First-principles data

CCSD(T)//ωB97X-D3(BJ) gives the reaction SiHClBrI(g) + e⁻ → SiClBrI⁺(g) + H(g) + 2e⁻ (remark: not checked against measurements) a thermodynamic threshold energy at 0 K of 11.24 eV.
PBE0-D3(BJ)//ωB97X-D3(BJ) predicts that the gas-phase ion-pair formation e⁻ + Mo(PF3)3 → Mo(PF3)2⁺ + PF3⁻ + e⁻ (remark: not checked against measurements; a ground state's spin is unsure) has a thermodynamic threshold energy at 0 K of 9.67 eV.
PBE0-D3(BJ)//ωB97X-D3(BJ) gives the gas-phase dissociative ionization e⁻ + AlH2(OEt) → AlH2 + OEt⁺ (rearranged) + 2 e⁻ (remark: not checked against measurements) a thermodynamic threshold energy at 0 K of 11.03 eV.
CCSD(T)//ωB97X-D3(BJ) predicts that the gas-phase ion-pair formation e⁻ + PO(OH)2 → PO(OH)⁺ + OH⁻ + e⁻ (remark: not checked against measurements) has a thermodynamic threshold energy at 0 K of 11.53 eV.
ωB97M-V//ωB97X-D3(BJ) gives the gas-phase DEA reaction GeF4(PH3) + e⁻ → GeF3(PH3) + F⁻ (remark: not checked against measurements) a thermodynamic threshold energy at 0 K of 1.74 eV.
PBE0-D3(BJ)//ωB97X-D3(BJ) predicts that the gas-phase dissociative electron attachment e⁻ + RuCp(allyl) → RuCp + allyl⁻ (remark: not checked against measurements) has a thermodynamic threshold energy at 0 K of 3.40 eV.
B2GP-PLYP-D3(BJ)//ωB97X-D3(BJ) predicts that the gas-phase dissociative ionization e⁻ + MoCl3(NEtMe) → MoCl3⁺ + NEtMe + 2 e⁻ (remark: not checked against measurements) has a thermodynamic threshold energy at 0 K of 11.98 eV.
PBE0-D3(BJ)//ωB97X-D3(BJ) gives the gas-phase dissociative ionization e⁻ + SiBr(NMe2)2 → SiBr(NMe2)⁺ + NMe2 + 2 e⁻ (remark: not checked against measurements) a thermodynamic threshold energy at 0 K of 10.31 eV.
r²SCAN-D4//ωB97X-D3(BJ) gives the gas-phase dissociative electron attachment e⁻ + SiMe3(CH2tBu) → SiMe2(CH2tBu) + CH3⁻ (remark: not checked against measurements) a thermodynamic threshold energy at 0 K of 3.68 eV.
PBE0-D3(BJ)//ωB97X-D3(BJ) predicts that the gas-phase dissociative ionization e⁻ + Rh(EtCp)(CO) → Rh(EtCp)⁺ + CO + 2 e⁻ (remark: not checked against measurements; a ground state's spin is unsure) has a thermodynamic threshold energy at 0 K of 8.36 eV.
CCSD(T)//ωB97X-D3(BJ) gives the H-loss channel forming MoHF3⁻ in DEA to gaseous MoH2F3 (remark: not checked against measurements) a thermodynamic threshold energy at 0 K of 0.26 eV.
r²SCAN-D4//ωB97X-D3(BJ) gives the gas-phase dissociative ionization e⁻ + MoF5(NHMe) → MoF5⁺ + NHMe + 2 e⁻ (remark: not checked against measurements) a thermodynamic threshold energy at 0 K of 12.07 eV.
CCSD(T)//ωB97X-D3(BJ) gives the gas-phase dissociative electron attachment e⁻ + Nb(OMe)2 → Nb(OMe)⁻ + OCH3 (remark: not checked against measurements) a thermodynamic threshold energy at 0 K of 4.57 eV.
PBE0-D3(BJ)//ωB97X-D3(BJ) predicts that electron-induced heterolysis of gas-phase Ga(OH2) into the Ga anion and the H2O cation (remark: not checked against measurements; an atom's spin-orbit lowering may be too small) has a thermodynamic threshold energy at 0 K of 12.29 eV.
ωB97M-V//ωB97X-D3(BJ) gives the polar dissociation of an isolated TaOCl2 molecule to TaCl2⁺ and O⁻ by electron impact (remark: not checked against measurements) a thermodynamic threshold energy at 0 K of 14.29 eV.
CCSD(T)//ωB97X-D3(BJ) predicts that the gas-phase dissociative ionization e⁻ + SH(OMe) → S(OMe)⁺ + H + 2 e⁻ (remark: not checked against measurements) has a thermodynamic threshold energy at 0 K of 12.18 eV.
ωB97M-V//ωB97X-D3(BJ) predicts that the gas-phase dissociative ionization e⁻ + TiCl2(NH3) → TiCl(NH3) + Cl⁺ + 2 e⁻ (remark: not checked against measurements; a ground state's spin is unsure) has a thermodynamic threshold energy at 0 K of 18.24 eV.
PBE0-D3(BJ)//ωB97X-D3(BJ) predicts that the gas-phase DEA pathway of B(GeH3)Cl2 with BCl2⁻ as the ionic fragment and GeH3 as the neutral fragment (remark: not checked against measurements) has a thermodynamic threshold energy at 0 K of 2.21 eV.
PBE0-D3(BJ)//ωB97X-D3(BJ) predicts that the gas-phase dissociative electron attachment e⁻ + TeMe(SMe) → Te(SMe) + CH3⁻ (remark: not checked against measurements) has a thermodynamic threshold energy at 0 K of 2.17 eV.
r²SCAN-D4//ωB97X-D3(BJ) predicts that the dissociative (e,2e) reaction of gas-phase CrO2Cl leading to neutral CrO2 and the Cl⁺ ion (remark: not checked against measurements; the double hybrid and the other functionals disagree) has a thermodynamic threshold energy at 0 K of 17.11 eV.
B2GP-PLYP-D3(BJ)//ωB97X-D3(BJ) gives the gas-phase dissociative electron attachment e⁻ + GeI4 → GeI3⁻ + I (remark: not checked against measurements) a thermodynamic threshold energy at 0 K of -1.36 eV.
r²SCAN-D4//ωB97X-D3(BJ) predicts that the dissociative (e,2e) reaction of gas-phase RhFCl2 leading to neutral RhFCl and the Cl⁺ ion (remark: not checked against measurements) has a thermodynamic threshold energy at 0 K of 15.62 eV.
PBE0-D3(BJ)//ωB97X-D3(BJ) predicts that the Br-loss channel forming SiF2I⁻ in DEA to gaseous SiF2BrI (remark: not checked against measurements) has a thermodynamic threshold energy at 0 K of 1.17 eV.
B2GP-PLYP-D3(BJ)//ωB97X-D3(BJ) predicts that the gas-phase dissociative electron attachment e⁻ + Sn(SiH3) → Sn + SiH3⁻ (remark: not checked against measurements; an atom's spin-orbit lowering may be too small) has a thermodynamic threshold energy at 0 K of 0.93 eV.